Calculated properties

Y3Cu4Si4 (space group Immm); DFT-PBE; theoretical E_gap 0.0 eV